Simulation summary

Ca2GeO4 (Pnma) by r2SCAN meta-GGA → density 3.56 g/cm³, energy above competing phases -34 meV/atom, cohesive energy 5.55 eV/atom [measured: density = 3.53 g/cm³ (γ, olivine type)]
BaPt5 (P6/mmm) by r2SCAN meta-GGA → density 15.90 g/cm³, energy above competing phases -90 meV/atom, cohesive energy 5.64 eV/atom, states at Fermi level 0.50 per eV per atom [measured: density = 16.21 g/cm³ (CaCu5 type, X-ray density, X-ray powder diffraction)]
tin monotelluride (SnTe) (Pnma) by optB86b-vdW → density 6.43 g/cm³, energy above competing phases 27 meV/atom [measured: SnTe (rock salt, Fm-3m): density = 6.44 g/cm³ (300 K)]
Mg3TeO6 (R3) by r2SCAN meta-GGA → density 4.68 g/cm³, energy above competing phases 11 meV/atom, cohesive energy 4.78 eV/atom [measured: Mg3TeO6 (rhombohedral Mg3TeO6 type, R-3): density = 4.47 g/cm³ (X-ray density)]
hafnium telluride (Hf$_2$Te$_3$) (R$\bar{3}$) by r2SCAN+rVV10 → density 8.91 g/cm³, energy above competing phases 11 meV/atom, cohesive energy 5.08 eV/atom, states at Fermi level 0.37 per eV per atom
SnTe5 (P2/m) by r2SCAN meta-GGA → density 6.31 g/cm³, energy above competing phases 51 meV/atom, cohesive energy 2.47 eV/atom, states at Fermi level 0.38 per eV per atom
lithium gallium oxide (LiGaO$_2$) (Pna2$_1$) by r2SCAN meta-GGA → density 4.21 g/cm³, energy above competing phases -87 meV/atom, cohesive energy 4.74 eV/atom [measured: density = 4.19 g/cm³ (orthorhombic, class 2mm)]
BiF5 (I4/m) by r2SCAN+rVV10 → density 5.98 g/cm³, energy above competing phases -116 meV/atom, cohesive energy 3.10 eV/atom [measured: density = 5400 kg/m³ (298 K)]
nickel palladium telluride (Ni$_2$PdTe$_4$) (Fd$\bar{3}$m) by r2SCAN meta-GGA → density 7.58 g/cm³, energy above competing phases -2 meV/atom, cohesive energy 3.48 eV/atom, states at Fermi level 0.51 per eV per atom
ferroelectric perovskite cadmium titanium oxide (Pna2$_1$) by r2SCAN+rVV10 → density 6.33 g/cm³, energy above competing phases 16 meV/atom, cohesive energy 5.53 eV/atom [measured: CdTiO3 (orthorhombic, Pnma): density = 6.5 g/cm³ (298 K)]
hafnium antimonide (Hf$_5$Sb$_3$) (P6$_3$/mcm) by r2SCAN meta-GGA → density 12.08 g/cm³, energy above competing phases 64 meV/atom, cohesive energy 5.42 eV/atom, states at Fermi level 0.89 per eV per atom
AsInSeZn (Pmn2$_1$) by r2SCAN meta-GGA → density 5.41 g/cm³, energy above competing phases 32 meV/atom, cohesive energy 2.90 eV/atom
magnesium nickel silicide (MgNiSi$_2$) (P2$_1$/m) by r2SCAN meta-GGA → density 3.92 g/cm³, energy above competing phases 35 meV/atom, cohesive energy 4.23 eV/atom, states at Fermi level 0.28 per eV per atom
SnW12Mo11O48 (Cmmm) by r2SCAN+U → density 8.12 g/cm³, energy above competing phases 2 meV/atom
Bi3SiO7 (P63) by r2SCAN meta-GGA → density 8.32 g/cm³, energy above competing phases 105 meV/atom, cohesive energy 4.50 eV/atom, states at Fermi level 0.25 per eV per atom
scandium osmium silicide (Sc$_2$OsSi) (Fm$\bar{3}$m) by r2SCAN+rVV10 → density 7.67 g/cm³, energy above competing phases 207 meV/atom, cohesive energy 5.96 eV/atom, states at Fermi level 0.28 per eV per atom
nickel aluminum sulfide (NiAl$_2$S$_4$) (P$\bar{3}$m1) by r2SCAN+U+rVV10 → density 2.93 g/cm³
scandium rhodium oxide (Sc$_3$RhO$_6$) (R$\bar{3}$) by r2SCAN meta-GGA → density 4.78 g/cm³, energy above competing phases 5 meV/atom, cohesive energy 6.55 eV/atom
NbO$_6$SbTi (P2$_1$/c) by r2SCAN meta-GGA → density 5.36 g/cm³, energy above competing phases 9 meV/atom, cohesive energy 6.05 eV/atom
cesium nickel oxide (Cs$_2$NiO$_2$) (I4/mmm) by r2SCAN+U+rVV10 → density 4.65 g/cm³, energy above competing phases -6 meV/atom
indium bismuth telluride (In$_2$BiTe) (R$\bar{3}$m) by r2SCAN+rVV10 → density 7.87 g/cm³, energy above competing phases 49 meV/atom, cohesive energy 2.76 eV/atom, states at Fermi level 0.36 per eV per atom
intermetallic NbNi$_2$Ir (Cmcm) by r2SCAN meta-GGA → density 12.81 g/cm³, energy above competing phases -19 meV/atom, cohesive energy 6.13 eV/atom, states at Fermi level 0.37 per eV per atom
SiTe (Fmmm) by r2SCAN+D4 → density 3.90 g/cm³, states at Fermi level 0.104 per eV per atom
intermetallic UMn (Fd$\bar{3}$m) by r2SCAN meta-GGA → density 14.54 g/cm³, energy above competing phases -112 meV/atom, cohesive energy 4.46 eV/atom, states at Fermi level 0.63 per eV per atom